r²SCAN gives a pair made of a B dopant on a Ga site and a vacant Ga site in GaAs (charge -1, Cs symmetry, local vibrational mode: the 3rd highest of 3) a share of the mode's kinetic energy (on the defect's B) of 0.93, a share of the mode's kinetic energy (on an As 2.17 Å from the defect's B) of 0.03 and an angle of the motion from a ⟨100⟩ direction (for the defect's B) of 21 degrees. r²SCAN+rVV10 gives a shorted capacitor of wurtzite Al0.67Sc0.33N (0001) on Pt(111) and under Pd(111) (8 cation planes thick, ordered alloy with zigzag chains of the rarer cation, fcc Pt and fcc Pd strained to fit the film, abrupt single-domain model) (remark: not checked against measurements) a difference between the polarities in the two interfaces' mean electron barrier (polarized up minus down) of -0.29 eV, an energy difference between the polarities (polarized up minus down) of 0.17 J/m² and a voltage on the top electrode that makes both polarities equally stable (to first order) of -0.08 V. rev-vdW-DF2 predicts that the band of the bend of SiH bonded to three Si (4 modes per cell) beside the reacting site before the step Si2H6(g) → SiH3* + SiH3* (at two bonded surface atoms (bare Ge and bare Ge)) on otherwise H-passivated (110) surface of Si (cell area 1.3 nm²) (remark: not checked against measurements) has an infrared intensity (per cell, field normal to the surface) of 2.3 km/mol. r²SCAN+rVV10 predicts that a polar o-phase (Pca21) Hf0.5Zr0.5O2 (011) film with 8 layers of metal ions and vacuum on both sides (2 × (F⁻ adsorbate on the positive side, substitutional F at an O site on the negative side) per 37 Å² cell, Hf and Zr occupying alternate planes, polar along c) (remark: not checked against measurements; it may have no barrier to the lower form; only metastable) has a change from the bulk in the spacing between cation layers 1 and 2 (counted from the polarization's positive face) of -14.3 %, a change from the bulk in the spacing between cation layers 2 and 3 (counted from the polarization's positive face) of 3.1 %, a change from the bulk in the spacing between cation layers 3 and 4 (counted from the polarization's positive face) of -4.4 %, a change from the bulk in the spacing between cation layers 4 and 5 (counted from the polarization's positive face) of -4.1 %, a change from the bulk in the spacing between cation layers 5 and 6 (counted from the polarization's positive face) of -3.6 % and a change from the bulk in the spacing between cation layers 6 and 7 (counted from the polarization's positive face) of 1.4 %.